Compound; Symmetry; System; Method; Remark; Result; experimental value
CaCu2O4; Pmna, No. 53; -; DFT-PBEsol; doubtful; "mean electronic relative permittivity 7.717; mean lattice thermal conductivity at 300 K 7.627 W/(m K); mean lattice thermal conductivity at 300 K with a single isotope of each element 7.700 W/(m K); long-wavelength refractive index (mean over directions) 2.778"; -
Cr3ReFe2Al2; Fmmm, No. 69; -; DFT-r2SCAN; -; volume 11.9 Å³/atom; -
NaSr2LaTe4; P2/m, No. 10; -; PET-OMAD-S (machine-learned potential); -; lowest optical phonon at the zone centre (negative if imaginary) 39.16 cm⁻¹; -
TiHfCAs; P-6m2, No. 187; -; DFT-PBEsol; -; bulk modulus 178 GPa; -
SrYZn; P4/nmm, No. 129; -; DFT-r2SCAN; doubtful; resistivity at 300 K 127.6 μΩ cm; -
CuAsTe; P-3m1, No. 164; -; DFT-r2SCAN; without LO-TO splitting; highest zone-center phonon 242 cm-1; -
SnSeS; P2/m, No. 10; -; AFQMC; -; cohesive energy 3.450 eV/atom; -
Hf2Pd3Ag; P4mm; +0.5% uniaxial strain along [001]; PET-OMat-S (machine-learned potential); -; lowest optical phonon at the zone centre (negative if imaginary) 72.87 cm⁻¹; -
2H-WS2; P63/mmc, No. 194; (0001) biaxial strain, ε_∥ = +1.5%, ε_⊥ = 0; HSE06+D3(BJ); -; calculated smallest direct gap 2.031 eV; unstrained WS2 (P63/mmc): smallest direct gap 2.0 eV (300 K, A exciton transition energy, exciton binding not added)
TaPt; P4/mmm, No. 123; -; DFT (LDA); -; volume 15.5 Å³/atom; -
La2Pt; I4/mcm, No. 140; same cell size and shape as La2Ni; WC; -; density of states within about 0.2 eV of the Fermi level 1.118 states/eV per atom; -
Nb3TiRh2; P4mm, No. 99; -; MS-B86bl; -; formation energy -0.34 eV/atom; -
TiAg2; Cmcm, No. 63; -; AM05; "not the ground state; doubtful: it includes the strain energy of another functional's geometry"; energy relative to the P4/nmm structure 52.23 meV/atom; -
CdGa2O4; P-42m; -1.2% biaxial strain in the (001) plane; mBEEF; -; volume 14.2 Å³/atom; -
Sc3ZnS; Pm-3m, No. 221; -; PET-OMAD-S (machine-learned potential); -; volume 21.2 Å³/atom; -
SiGeN2O; P1, No. 1; -; r²SCAN+D3(BJ)-ATM; -; "highest zone-centre vibration of the computed cell 967.0 cm⁻¹; energy of mixing from Ge2N2O and Si2N2O in the Cc structure 0.041 meV/atom"; -